Simulation summary

| crystal | space group | system | theory | remark | magnetic moment [μB per atom] | measured |
|---|---|---|---|---|---|---|
| Al2Co2IrMn2Pd | P4mm, No. 99 | - | DFT (r2SCAN) | - | 1.21 | - |
| FeHfNi6 | P4/mmm, No. 123 | -1% uniaxial strain along [001] | DFT (PBEsol) | - | 0.59 | - |
| CrN2Ta | Cm, No. 8 | - | TM | - | 0.00 | - |
| Br6CoPt | C2/m, No. 12 | spins alternating (001) planes | B1WC | - | 0.00 | - |
| Fe7Sn | I4/mmm | - | PBEsol+SOC | - | 2.06 | - |
| Mn3PdTi4 | P4/mmm, No. 123 | -0.8% uniaxial strain along [110] | DFT (PBEsol) | - | 0.05 | - |
| Ba2MnO6Te | I4/mmm, No. 139 | - | HISS | not the ground state | 0.50 | - |
| CoPd | Pnma, No. 62 | - | DFT (r2SCAN) | - | 1.18 | CoPd (Fm-3m): saturation moment per atom = 1.16 μB (extrapolated to 0 K and infinite field, magnetic induction) |
| FeMn3Ni4 | P4/mmm, No. 123 | - | hybrid DFT (HSE06) | - | 2.35 | - |
| MoNiW2 | Fm-3m, No. 225 | on the lattice of Ti2MoNi | BEEF-vdW | - | 0.00 | - |
| FeN5Nb3Zr | Imm2, No. 44 | - | DFT (PBEsol) | - | 0.24 | - |
| Ag3Se4V | Imm2, No. 44 | - | DFT (r2SCAN) | - | 0.07 | - |
| MnCo | Pm-3m | - | DFT (r2SCAN) | - | 2.03 | - |
| Y2TiNiSi2 | P-4m2 | - | vdW-DF-cx | - | 0.16 | - |
| F6NiPd | R-3, No. 148 | spins up-down-up-down | LDA+U | - | 0.00 | F6NiPd (LiSbF6 type, R-3): saturation moment per atom = 0.177 μB (4.2 K, magnetization vs 1/H) |
| D03 Fe3Si | - | spins alternating (110) planes | DFT (PBEsol) | - | 0.00 | Fe3Si (DO3, Fm-3m): saturation moment per atom = 1.2 μB (extrapolated to 0 K) |
| Mn4N | Pm-3m, No. 221 | +1.6% uniaxial strain along [111] | DFT-LDA | - | 0.33 | unstrained Mn4N (Pm-3m): saturation moment per atom = 0.192 μB (0 K) |
| Co3GaMg2 | R-3m, No. 166 | - | DFT (PBEsol) | - | 0.60 | - |
| Co3AgCu4 | P2/m | - | mBEEF | - | 0.68 | - |
| FeCo2 | Cmmm | - | DFT (PBEsol) | not the ground state | 0.63 | - |
| BaFeLaO6Ti | I-4, No. 82 | - | DFT (PBEsol) | not the ground state | 0.50 | - |
| Co3NiSi4Ta2 | P-4m2, No. 115 | on the lattice of Hf2Co3NiSi4 | hybrid DFT (HSE06) | - | 0.37 | - |
| B2CEr | Pmma, No. 51 | - | DFT (PBEsol) | - | 0.62 | - |
| Co2NbRu2W | Imm2, No. 44 | - | DFT (PBEsol) | - | 0.09 | - |